DFT results

With PBE+D3(BJ), we obtain for MgBe₃O₄ (space group I4̄2m, No. 121) a calculated Eg of 5.90 eV.
Calculations on Al₂GaInN₄ (space group P3m1, No. 156) with r²SCAN yield a calculated Eg of 1.40 eV.